Formula  Symmetry  Method  Result
Pt2InSi2  C2/m  DFT (r2SCAN)  Si–Si nearest-neighbor distance 2.42 Å; minimum Pt–Si interatomic distance 2.45 Å; minimum Pt–In interatomic distance 2.80 Å
Ag8TeBr6  R-3, #148  r2SCAN+rVV10  minimum Ag–Br interatomic distance 2.69 Å; minimum Ag–Te interatomic distance 2.86 Å
Mn3Fe  Pmm2  DFT (r2SCAN)  Fe–Fe nearest-neighbor distance 2.65 Å; Mn–Mn nearest-neighbor distance 2.65 Å
Au4Zn5  I4/mmm, #139  DFT (r2SCAN)  minimum Au–Zn interatomic distance 2.64 Å
Sr3MgRu2O9  P2_1/c, #14  DFT (r2SCAN)  minimum Ru–O interatomic distance 1.89 Å; minimum Mg–O interatomic distance 2.04 Å; minimum Sr–O interatomic distance 2.56 Å
La4CoNi3  Pmm2, #25  DFT (r2SCAN)  Ni–Ni nearest-neighbor distance 2.64 Å; minimum Co–Ni interatomic distance 2.73 Å; minimum La–Ni interatomic distance 2.91 Å; minimum La–Co interatomic distance 2.95 Å
TaNbAu2  Cmm2  DFT (r2SCAN)  minimum Ta–Au interatomic distance 2.82 Å; minimum Nb–Au interatomic distance 2.85 Å
HfCo4Al  F-43m, #216  DFT (r2SCAN)  Co–Co nearest-neighbor distance 2.38 Å; minimum Co–Al interatomic distance 2.80 Å; minimum Hf–Co interatomic distance 2.80 Å